| Compound | Case | Method | Remark | Result |
|---|---|---|---|---|
| one hydrogen atom introduced into the amorphous Ti47N33O20 structure | single-cell value, strongest binding site, Ti neighbor distances 1.84/1.92/1.95/2.19 Å, w/o ZPE | r²SCAN | not checked against measurements; a learned potential made the glass | dissolution energy per atom from gaseous H2 at the most stable site -0.52 eV |
| an extra N atom in amorphous Ta50Si20N30 | mean over cells, without zero-point energy | RPBE on rescaled r2SCAN geometries | not checked against measurements; the glass itself settled at a site, which makes this unsure; a learned potential made the glass | dissolution energy per atom from gaseous N2 at the most stable site -0.90 eV |
| one carbon atom introduced into the amorphous W2C structure | single cell, most stable site, neighbours W 2.05, 2.06, 2.08, 2.08, 2.10 Å, no ZPE | PBEsol on rescaled r2SCAN geometries | not checked against measurements; a learned potential made the glass | ΔE_sol per atom at the most stable site, referenced to diamond -0.23 eV |
| one bromine atom introduced into the amorphous Ti37Al27C36 structure | in one cell, at the most stable site, with nearby atoms Al 2.54, Ti 2.54, Ti 2.72, Ti 2.75, Al 2.79, Ti 2.93, Ti 3.18 Å away, without zero-point energy | r²SCAN | not checked against measurements; a most stable site has a host atom moved to another place, and a lower one may have been missed; a learned potential made the glass | dissolution energy per atom from gaseous Br2 at the most stable site -0.31 eV |
| one carbon atom introduced into the amorphous Ta50N32O18 structure | one periodic cell, energetically preferred site, d(Ta) = 2.13, 2.17, 2.17, 2.18, 2.38, 2.41 Å, ZPE-uncorrected | r²SCAN | not checked against measurements; a most stable site has a host atom moved to another place, and a lower one may have been missed; a learned potential made the glass | ΔE_sol per atom at the most stable site, referenced to diamond -0.74 eV |
| one fluorine atom introduced into the amorphous Ta36Si14N50 structure | single-cell value, strongest binding site, Ta neighbor distances 2.22/2.35/2.40/2.56 Å, w/o ZPE | PBEsol on rescaled r2SCAN geometries | not checked against measurements; a cell of the glass isn't fully settled; a most stable site has a host atom moved to another place, and a lower one may have been missed; a learned potential made the glass | dissolution energy per atom from gaseous F2 at the most stable site -3.51 eV |
| an extra O atom in amorphous Ni50Ta50 | in one cell, at the most stable site, with nearby atoms Ta 2.06, Ta 2.10, Ta 2.18, Ta 2.20, Ta 2.31 Å away, without zero-point energy | RPBE on rescaled r2SCAN geometries | not checked against measurements; the glass itself settled at a site, which makes this unsure; a most stable site has a host atom moved to another place, and a lower one may have been missed; a learned potential made the glass | absorption energy per atom at the most stable site relative to triplet-state O2 gas -3.44 eV |
| one sulfur atom introduced into the amorphous WSi2 structure | averaged over supercells, no ZPE correction | r²SCAN | not checked against measurements; a most stable site has a host atom moved to another place, and a lower one may have been missed; a learned potential made the glass | absorption energy per atom at the most stable site relative to triplet-state S2 gas -0.72 eV |
| one argon atom introduced into the amorphous MoN structure | in one cell, at the most stable site, with nearby atoms N 2.65, N 2.68, N 2.74, Mo 2.77, Mo 2.84, Mo 2.85, N 2.94, Mo 2.97, N 3.00, Mo 3.23, Mo 3.25, Mo 3.32, Mo 3.33, Mo 3.43, Mo 3.46 Å away, without zero-point energy | PBEsol on rescaled r2SCAN geometries | not checked against measurements; the glass itself settled at a site, which makes this unsure; a site's energy may be too low, if the glass itself settled; a most stable site has a host atom moved to another place, and a lower one may have been missed; a learned potential made the glass | minimum solution energy per Ar atom, referenced to gaseous Ar 3.57 eV |
| one oxygen atom introduced into the amorphous Ti60Ni40 structure | one periodic cell, energetically preferred site, d(Ti) = 2.05, 2.07, 2.08, 2.08, 2.20, 2.22 Å, ZPE-uncorrected | r²SCAN | not checked against measurements; a learned potential made the glass | absorption energy per atom at the most stable site relative to triplet-state O2 gas -5.84 eV |
| an extra C atom in amorphous W4N | mean over cells, without zero-point energy | RPBE on rescaled r2SCAN geometries | not checked against measurements; the glass itself settled at a site, which makes this unsure; a cell of the glass isn't fully settled; a most stable site has a host atom moved to another place, and a lower one may have been missed; a learned potential made the glass | ΔE_sol per atom at the most stable site, referenced to diamond -0.77 eV |
| one oxygen atom introduced into the amorphous TaB2 structure | averaged over supercells, no ZPE correction | PBEsol on rescaled r2SCAN geometries | not checked against measurements; a most stable site has a host atom moved to another place, and a lower one may have been missed; a learned potential made the glass | absorption energy per atom at the most stable site relative to triplet-state O2 gas -2.44 eV |